double perovskite La2NiO6Pt; r²SCAN+U and HSE06; strongest infrared line: 541 cm-1; strongest infrared line's intensity: 1077 km/mol; total infrared intensity: 7391 km/mol; highest polar longitudinal frequency: 653 cm-1
MnTeO3 (Pnma); r²SCAN+U and HSE06; strongest infrared line: 608 cm-1; strongest infrared line's intensity: 713 km/mol; total infrared intensity: 3551 km/mol; highest polar longitudinal frequency: 732 cm-1
Pb3Ga3Ge2SbO14 (P321); r²SCAN; strongest infrared line: 484 cm-1; strongest infrared line's intensity: 1922 km/mol; total infrared intensity: 15638 km/mol; highest polar longitudinal frequency: 823 cm-1
Sr2AuBi (Fm-3m); r²SCAN+rVV10 and r²SCAN; strongest infrared line: 102 cm-1; strongest infrared line's intensity: 767 km/mol; total infrared intensity: 774 km/mol; highest polar longitudinal frequency: 123 cm-1
xenotime-type AsLuO4; r²SCAN; strongest infrared line: 794 cm-1; strongest infrared line's intensity: 1612 km/mol; total infrared intensity: 3816 km/mol; highest polar longitudinal frequency: 941 cm-1
beta-RbMnCl3·2H2O; r²SCAN+U and HSE06; strongest infrared line: 3472 cm-1; strongest infrared line's intensity: 1635 km/mol; total infrared intensity: 6695 km/mol; highest polar longitudinal frequency: 3659 cm-1
Bi4S5Te (C2/m, no. 12); r²SCAN+rVV10 and r²SCAN; strongest infrared line: 54 cm-1; strongest infrared line's intensity: 2590 km/mol; total infrared intensity: 12903 km/mol; highest polar longitudinal frequency: 283 cm-1
Cr2F6Sr (C2/m, no. 12); r²SCAN+U and HSE06; strongest infrared line: 461 cm-1; strongest infrared line's intensity: 535 km/mol; total infrared intensity: 1982 km/mol; highest polar longitudinal frequency: 565 cm-1
NiO3V (P-1, no. 2); r²SCAN+U and HSE06; strongest infrared line: 490 cm-1; strongest infrared line's intensity: 844 km/mol; total infrared intensity: 5426 km/mol; highest polar longitudinal frequency: 835 cm-1
NiPdV2O8 (P-3m1); r²SCAN+U and HSE06; strongest infrared line: 680 cm-1; strongest infrared line's intensity: 12188 km/mol; total infrared intensity: 15640 km/mol; highest polar longitudinal frequency: 1065 cm-1
Br4Li2Mn (Cmmm, no. 65); r²SCAN+U and HSE06; strongest infrared line: 154 cm-1; strongest infrared line's intensity: 557 km/mol; total infrared intensity: 1765 km/mol; highest polar longitudinal frequency: 315 cm-1
BLi3O3 (P21/c, no. 14); r²SCAN; strongest infrared line: 1273 cm-1; strongest infrared line's intensity: 920 km/mol; total infrared intensity: 4060 km/mol; highest polar longitudinal frequency: 1406 cm-1